Simulation summary

Calculations on In₂Cd₃S₆ (space group P3m1) with G0W0 from r2SCAN (with r2SCAN's spin-orbit coupling added) yield a calculated direct QP gap (G₀W₀+SOC) of 1.67 eV and a calculated G₀W₀+SOC gap difference Eg(direct) − Eg(fundamental) of 0.00 eV.

Calculations on Zr4NiIr (space group I422) with r²SCAN yield a modulus of elasticity in shear of 26 GPa and a Young modulus of 73 GPa.

With r²SCAN, we obtain for the (11-24) surface of LaCuSn (space group P63/mmc) a work function Φ of 3.58 eV.

With r²SCAN, we obtain for CoBa₃O₅ (space group Pnma) a weighted surface energy of the Wulff shape of 0.58 J/m^2, a fraction of the Wulff shape covered by the predominant {hkl} family of 37 %, a flatness of the Wulff polyhedron of 1.08, an elongation of the crystal's equilibrium form of 1.074, a Wulff shape sphericity Ψ of 0.92 and an E_form (5 nm NP) of -2.311 eV atom⁻¹.

With r²SCAN, we obtain for the (123) surface of Ag2ZnSnS4 (space group I-4) (remark: may be polar) a surface energy γ of 0.54 J/m^2.

With HSE06+D3, we obtain for In₄Bi₂Se₉ (space group P2₁/m) a calculated smallest direct gap of 1.83 eV, a calculated band-gap energy (incl. SOC) of 1.54 eV, a density of 6.84 g cm⁻³ and an energy relative to competing phases of -6 meV atom⁻¹.

Calculations on C₆H₁₂O (space group Pc) with r2SCAN+rVV10 yield a magnetic moment of 0.00 Bohr magnetons per atom.

Calculations on a neutral As vacancy in BiAs (space group R3m) with r2SCAN+rVV10 yield a net moment change per monovacancy (ΔM_vac) of 0.85 Bohr magnetons.

Calculations on the (212) surface of Zr13Zn2 (space group P-1) with r²SCAN yield a work function Φ of 3.77 eV.

Calculations on Ta3N5 (space group Cmcm) with r2SCAN, of the electrons alone, at long wavelengths yield a refractive index (RI) of 3.068 and an optical anisotropy Δn of 0.086.

When Mg3Sb2 (hexagonal, P-3m1) is measured, the band gap is 0.82 eV. Calculations on Mg₃Sb₂ (space group Ia-3) with DD-r2SCANH with spin-orbit coupling yield a calculated energy gap of 1.87 eV.

Calculations on a (112) slab of Ba₂Si₅N₈ (space group Pmn2₁) with r2SCAN+rVV10 (remark: may be polar) yield a surface energy γ of 2.13 J/m^2.